monoclinic hafnium dioxide [P2_1/c, monoclinic], Na on the Hf site, charge -3, no free-carrier scattering, 1e20 defects/cm³, averaged over directions by r2SCAN + T-matrix and Boltzmann transport (remark: this method missed its lab check on dopants that give free carriers; the defect's scattering is probably a little low; the host's anharmonic force constants fit less well than usual) → lattice thermal conductivity reduction at room temperature 21 %, thermal resistivity increment ΔW (300 K) 20 m K/kW